DFT results

1. CaAuAs (P4/nmm, #129): hybrid DFT (HSE06) (remark: doubtful: it includes the strain energy of another functional's geometry) energy difference ΔE with respect to the P$\bar{6}$m2 phase 120.8 meV atom⁻¹